Within PBEsol ΔSCF on r²SCAN+rVV10 geometries, a surface Zn atom (bonded to 4 O; 2.6 Å below the adsorbate-free surface's top heavy atom) beside the adsorbed product of the step O-H* + O-Mg(C5H5)* → (O)2Mg* + CpH (earlier: MgCp2 binds at O-H and loses Cp as CpH) on non-crystalline InGaZnO4 carrying 6.9 OH per nm² of surface (θ = 0.86 nm⁻²) (remark: its lab check passed, but had no case like this; one small patch, and a learned potential made the glass; the surface is metastable, as it has a lower form; the product may have lower forms) is found to have a XPS chemical shift of Zn 2p3/2 from the substrate component of 0.49 eV.

Within HSE06 ΔSCF on r²SCAN+rVV10 geometries, a surface Zn atom (bonded to 3 O, and to O of the adsorbate; 1.3 Å below the adsorbate-free surface's top heavy atom; Zn-O 1.96 to 1.98 Å, Zn-adsorbate O 2.06 Å) beside intact adsorbed acetic acid on (0001) face of wurtzite-structure ZnO after hydroxylation, carrying 5.6 OH bridges per nm² (θ = 0.92 nm⁻²) (remark: the slab has an unscreened polarization field; the slab's own field lowers the top's lines by roughly 0.2 eV against the substrate's; at best metastable, as a reacted form is lower; a bond of the surface opens) is found to have a XPS chemical shift of Zn 2p3/2 from the substrate component of 0.45 eV.